Zn2GeSe4 in I-42m by r²SCAN with spin–orbit coupling -> spin-orbit split-off energy 0.38 eV, SOC-induced valence-band spin splitting 11 meV, k-linear spin-splitting coefficient of the valence band 0.22 eV Å, conduction-electron spin splitting 0.00 meV
MgZnS2 in P-4m2 by r²SCAN with spin–orbit coupling -> spin-orbit split-off energy 0.066 eV, SOC-induced valence-band spin splitting 0.00 meV, conduction-electron spin splitting 0.00 meV